monoclinic Cs₂BaFeI₅F (space group Cm, #8); r2SCAN+U; density: 4.42 g/cm³; energy above competing phases: 97 meV/atom
Zn2PdIrS5 (space group P-1); r2SCAN+rVV10; density: 5.90 g/cm³; energy above competing phases: 139 meV/atom; cohesive energy: 4.00 eV/atom; states at Fermi level: 0.10 per eV per atom
PdPtZn2 (space group P4/mmm); r2SCAN; density: 12.80 g/cm³; energy above competing phases: 9 meV/atom; states at Fermi level: 0.19 per eV per atom
trigonal La₂O₂Se (space group P3̄m1, #164); r2SCAN+rVV10; density: 6.27 g/cm³; energy above competing phases: -113 meV/atom; cohesive energy: 6.80 eV/atom
tetragonal Sr₃Al₄P₂ (space group P4̄m2, #115), nonmagnetic calculation; r2SCAN; density: 3.13 g/cm³; cohesive energy: 3.65 eV/atom; states at Fermi level: 0.135 per eV per atom
monoclinic Bi₆Po₂Te₄Se₃ (space group C2/m, #12); r2SCAN+D4; density: 7.95 g/cm³; energy above competing phases: -2 meV/atom
orthorhombic Ti₄Mn₄Al (space group Pmma, #51); PBEsol; density: 6.19 g/cm³; energy above competing phases: 57 meV/atom; states at Fermi level: 0.86 per eV per atom
orthorhombic CsFeO₂ (space group P2₁2₁2₁, #19); r2SCAN+U; density: 4.91 g/cm³; energy above competing phases: -110 meV/atom
triclinic Ba₂GaO₃ (space group P1̄, #2); r2SCAN; density: 5.48 g/cm³; energy above competing phases: 32 meV/atom; cohesive energy: 5.09 eV/atom
trigonal Ge₃Se₄ (space group P3̄, #147); r2SCAN+rVV10; density: 4.77 g/cm³; energy above competing phases: 7 meV/atom; cohesive energy: 3.54 eV/atom
Fe21Ga9O40 (space group C2); r2SCAN+U; density: 5.44 g/cm³; energy above competing phases: 11 meV/atom
orthorhombic CoNi (space group Pnma, #62); PBEsol; density: 9.39 g/cm³; energy above competing phases: 12 meV/atom; states at Fermi level: 1.09 per eV per atom
triclinic Rh₂WO₇ (space group P1̄, #2); r2SCAN+rVV10; density: 7.78 g/cm³; energy above competing phases: 75 meV/atom; cohesive energy: 5.46 eV/atom; states at Fermi level: 0.28 per eV per atom
rhombohedral Al₃RhO₆ (space group R3, #146); r2SCAN+rVV10; density: 5.18 g/cm³; energy above competing phases: 50 meV/atom; cohesive energy: 6.13 eV/atom
hexagonal Zr₇C₂ (space group P6₃/mmc, #194); r2SCAN; density: 6.23 g/cm³; energy above competing phases: 118 meV/atom; cohesive energy: 6.49 eV/atom; states at Fermi level: 0.72 per eV per atom
monoclinic NbCu₄ (space group P2/m, #10); r2SCAN; density: 9.07 g/cm³; energy above competing phases: 11 meV/atom; cohesive energy: 4.40 eV/atom; states at Fermi level: 0.28 per eV per atom
orthorhombic ReBr₂Cl₂ (space group Cmmm, #65); r2SCAN+rVV10; density: 5.52 g/cm³; energy above competing phases: 35 meV/atom; cohesive energy: 3.33 eV/atom
tetragonal Cu₂ZnFeAl₃Te₈ (space group P4̄2₁m, #113); r2SCAN+rVV10; density: 5.28 g/cm³; energy above competing phases: 37 meV/atom; cohesive energy: 3.42 eV/atom
rhombohedral Be₆SiC₄ (space group R3m, #160); r2SCAN; density: 2.59 g/cm³; energy above competing phases: 119 meV/atom; cohesive energy: 5.44 eV/atom
MgMnScO4 (space group R3m); r2SCAN; density: 3.97 g/cm³; energy above competing phases: 33 meV/atom; cohesive energy: 5.86 eV/atom
monoclinic Bi₂O₃ (space group C2/c, #15); r2SCAN; density: 9.15 g/cm³; energy above competing phases: 43 meV/atom; cohesive energy: 3.86 eV/atom; vs lab value: Bi2O3 (P21/c): cohesive energy = 3.61 eV per atom (heats of formation); Bi2O3 (bismite, P21/c): density = 9 g/cm³
trigonal Ba₂SrSn₆ (space group P3̄1m, #162); r2SCAN; density: 5.66 g/cm³; energy above competing phases: 8 meV/atom; cohesive energy: 3.48 eV/atom; states at Fermi level: 0.06 per eV per atom
NiAsO4 (space group P21/c); r2SCAN+U; density: 5.84 g/cm³; energy above competing phases: 96 meV/atom
orthorhombic NaGaH₄ (space group Cmcm, #63); r2SCAN; density: 2.06 g/cm³; energy above competing phases: -17 meV/atom; cohesive energy: 2.37 eV/atom